DFT results

| crystal | case | method | length of the defect's H-N bond [Å] | H···A distance (A = nearest acceptor faced by the defect H, here N) [Å] | length of the defect's Li-H bond [Å] |
|---|---|---|---|---|---|
| aluminium nitride | lithium atom occupying an aluminum lattice site next to a hydrogen interstitial defect, charge state -1, C_3v symmetry | PBEsol at r2SCAN's lattice | 1.026 | 2.536 | 1.753 |